First-principles data

We ran r2SCAN meta-GGA on Ca$_6$ZnIn$_5$ (space group No. 65) and found that its formation energy is -0.52 eV per atom.
We ran r2SCAN meta-GGA on Ti3Ag2 (space group I4/mmm) and found that its formation energy is 0.00 eV per atom.
We ran r2SCAN+rVV10 on K$_2$USn$_2$S$_6$ (space group No. 12) and found that its formation energy is -1.13 eV per atom.
When Ca4Mg3Ir2 (space group C2/m) is calculated with r2SCAN meta-GGA, the formation energy is -0.30 eV per atom.
We ran r2SCAN meta-GGA on Li2CaPaSe4 (space group I-4m2) and found that its formation energy is -1.73 eV per atom.
When C$_{15}$H$_{19}$NO$_3$S (space group No. 2) is calculated with r2SCAN+rVV10, the formation energy is -0.20 eV per atom.
We ran r2SCAN+U+rVV10 on FeSnCl$_4$ (space group No. 14) and found that its formation energy is -1.15 eV per atom.
We ran r2SCAN+U+rVV10 on MnBrF (space group No. 11) and found that its formation energy is -2.05 eV per atom.
When La$_5$Ga (space group No. 12) is calculated with r2SCAN meta-GGA, the formation energy is -0.20 eV per atom.
When Na$_2$TeCl$_5$ (space group No. 63) is calculated with r2SCAN+rVV10, the formation energy is -1.35 eV per atom.
When MgTi$_3$Pt$_4$ (space group No. 51) is calculated with r2SCAN meta-GGA, the formation energy is -0.94 eV per atom.
We ran r2SCAN meta-GGA on CoGaSn (space group No. 216) and found that its formation energy is 0.00 eV per atom.
When Y$_3$Mg$_3$RhPt$_2$ (space group No. 189) is calculated with r2SCAN meta-GGA, the formation energy is -0.89 eV per atom.
When SrHfBr$_6$ (space group No. 12) is calculated with r2SCAN+rVV10, the formation energy is -1.85 eV per atom.
When Sc$_6$IrSn$_2$ (space group No. 189) is calculated with r2SCAN meta-GGA, the formation energy is -0.72 eV per atom.
When Sr3La2PuN6 (space group #12) is calculated with r2SCAN meta-GGA, the formation energy is -1.21 eV per atom.
When FeSi-type osmium monosilicide is calculated with r2SCAN meta-GGA, the formation energy is -0.38 eV per atom. Experiment gives it a formation enthalpy of -65.2 kJ/mol (298 K).
We ran r2SCAN meta-GGA on Au3Sb2 (space group P-3m1) and found that its formation energy is 0.04 eV per atom.
We ran r2SCAN meta-GGA on In6Ga (space group C2/m) and found that its formation energy is 0.03 eV per atom.
We ran r2SCAN meta-GGA on Ca$_2$PdAuN (space group No. 123) and found that its formation energy is -0.74 eV per atom.
We ran r2SCAN+rVV10 on LiSrBiCl$_6$ (space group No. 163) and found that its formation energy is -1.93 eV per atom.
We ran r2SCAN+U on RbKPuBr6 (space group #9) and found that its formation energy is -1.82 eV per atom.
We ran r2SCAN meta-GGA on Ba$_2$Pt$_3$In$_5$ (space group No. 72) and found that its formation energy is -0.73 eV per atom.
We ran r2SCAN meta-GGA on LiGa(SeO$_4$)$_2$ (space group No. 12) and found that its formation energy is -1.19 eV per atom.
We ran r2SCAN meta-GGA on CeNi$_4$PdH$_7$ (space group No. 216) and found that its formation energy is -0.28 eV per atom.
We ran r2SCAN meta-GGA on VRh$_3$In$_2$ (space group No. 123) and found that its formation energy is -0.46 eV per atom.
When VWRu (space group P4/nmm) is calculated with r2SCAN meta-GGA, the formation energy is -0.12 eV per atom.
We ran r2SCAN meta-GGA on TaCrGaC (space group No. 186) and found that its formation energy is -0.31 eV per atom.
When C16H17NO4 (space group P21) is calculated with r2SCAN+rVV10, the formation energy is -0.29 eV per atom.
When RbTmSnCl$_6$ (space group No. 149) is calculated with r2SCAN+rVV10, the formation energy is -2.12 eV per atom.
When Sr$_2$SnSi$_2$ (space group No. 65) is calculated with r2SCAN meta-GGA, the formation energy is -0.52 eV per atom.
We ran r2SCAN+rVV10 on C$_4$H$_{18}$Cl$_6$Hg$_3$N$_2$O$_2$S$_2$ (space group No. 2) and found that its formation energy is -0.57 eV per atom.